At the r2SCAN level, Al2GaAs3 in Imm2, No. 44 (at a pressure of 3 GPa) shows a lattice constant a of 3.965 Å, a lattice constant b of 11.89 Å, a lattice constant c of 5.602 Å, a density of 4.382 g/cm³, a mean distance to the nearest neighbour of 2.426 Å and a shortest distance from Al to its first shell of neighbours of 2.425 Å. At the PBEsol+DMFT level, D03 GaFe3 shows a largest lasting moment of a d shell in the paramagnet of 2.267 μB and a largest instantaneous moment of a d shell of 2.570 μB.